Computed values

According to PBE, Mn3Fe3Sn2N2 (space group P-4m2) (+1.6% biaxial strain in the (100) plane) has a volume of 12.2 Å³ per atom.

According to PBEsol, TaSbO5 (space group I4mm) has a volume of 18.4 Å³ per atom.

At the PET-OMat-S (machine-learned potential) level, trigonal Hg2SSe (space group P3m1, #156) (+1.2% biaxial strain parallel to (0001)) shows a volume of 29.3 Å³ per atom.

According to MACE-MPA-0 (machine-learned potential), Ba2SrTi3O9 (space group Pm) has a volume of 13.1 Å³ per atom.